Computed values

According to r2SCAN+U, CaMoF6 (C2/m) has an electron DOS effective mass of 7.0 m_e, an effective conduction band density of states (300 K) of 4.6e+20 cm⁻³, an energy distance to the next-lowest conduction band with the same spin orientation of 1.07 eV, a m_h* (DOS) of 40 m_e, an effective density of states in the valence band at 300 K of 6.3e+21 cm⁻³ and a ΔE to next VB (same spin) of 0.00 eV.